Calculations on InGaAl6N8 (P3m1) with PET-MAD-S 1.6 (machine-learned potential) (remark: without LO-TO splitting) yield an ω_max(Γ) of 812 cm⁻¹.
With r²SCAN+rVV10, we obtain for Zr2SSeTe2 (P3m1) (remark: without LO-TO splitting) an ω_max(Γ) of 291 cm⁻¹.
Calculations on NbGaCl6 (R-3) with DFT-r2SCAN (remark: without LO-TO splitting) yield an ω_max(Γ) of 353 cm⁻¹.
Calculations on Ba3In2O5Se (P4/mmm) with SevenNet-0 (machine-learned potential) (remark: without LO-TO splitting) yield an ω_max(Γ) of 625 cm⁻¹.
Calculations on MgPtAs (F-43m) with DFT-PBEsol (remark: without LO-TO splitting) yield an ω_max(Γ) of 265 cm⁻¹.
Calculations on Cd6S5Se (P31m) with PET-OMat-S (machine-learned potential) (remark: without LO-TO splitting) yield an ω_max(Γ) of 275 cm⁻¹.
Calculations on Cd2Mn3SSe4 (R3m) (with the lattice vectors of Cd2Zn3SSe4) with MACE-MPA-0 (machine-learned potential) (remark: without LO-TO splitting) yield an ω_max(Γ) of 293 cm⁻¹.
With DFT-PBEsol, we obtain for Ga5N2PAs2 (Cm) (remark: without LO-TO splitting) an ω_max(Γ) of 556 cm⁻¹.
With rVV10, we obtain for Bi2Te3-type In2Te3 (uniaxial [0001] strain of -1.2%) (remark: without LO-TO splitting) an ω_max(Γ) of 132 cm⁻¹.
Calculations on La3GeTe2 (P-3m1) with DFT-PBEsol (remark: without LO-TO splitting) yield an ω_max(Γ) of 153 cm⁻¹.
Calculations on Zn2Sn2As3Sb (C2) ((001)-plane biaxial strain: -0.8%) with DFT-r2SCAN (remark: without LO-TO splitting) yield an ω_max(Γ) of 234 cm⁻¹.
Calculations on Heusler TaCo2Ga with DFT-PBEsol (remark: without LO-TO splitting) yield an ω_max(Γ) of 219 cm⁻¹.